DFT results

compound, symmetry, system, method, remark, result
Bi5O14Sb3, P-1, -, r2SCAN, -, density 8.002 g/cc; mean nearest-neighbour distance 2.050 Å; lattice parameter a 6.668 Å; b 7.189 Å; unit-cell parameter c 7.661 Å; average bond length from Bi to its 3 closest atoms 2.205 Å
Ag4Sn, I4/m, -, PBEsol, -, V/N 18 Å^3/atom
CdHg3STe3, Amm2, -, HSE06, -, calculated band gap 0.2 eV
Al3GaP3Sb, Cm, -, PBEsol, -, calculated band gap 0.0 eV
AgCl3Mg, P-31m, "(10-10) facet, 17.0-Å-thick slab", PET-OMat-S (machine-learned potential), -, surface energy σ 0.2 J/m^2
AlAsGaN, P222_1, -, PBEsol, -, E_form -0.4 eV/atom
Y8CSe3S4, R-3m, "neutral S-on-Se antisite, 32-atom cell, from the pure elements", r2SCAN, -, defect formation energy -0.6 eV
HfTi3Cr3N7, I4mm, -, PBEsol, not the ground state, E_form -1.3 eV/atom
AlCu8, -, "(100)-oriented slab, ~8 Å thick ({110} of the parent cubic lattice)", HSE06, -, calculated band gap 0.0 eV
MgS3Y2, P-3m1, -, MS0, doubtful, density of states N(E) averaged over approximately EF ± 0.2 eV 0.241 states/eV per atom
Br3GeIn, P-1, -, AM05, -, calculated largest gap near EF 1.534 eV; calculated ε(lowest unoccupied) − ε(highest occupied) 1.534 eV
Pt2ScZn, I4/mmm, -, PBEsol, -, density of states N(E) averaged over approximately EF ± 0.4 eV 0.309 states/eV per atom